orthorhombic YIrGa intermetallic in Pnma, (001) slab, 7.7 Å thick layer / DFT (LDA) / electronic density of states near the Fermi level (within about 0.2 eV) 0.831 states/eV per atom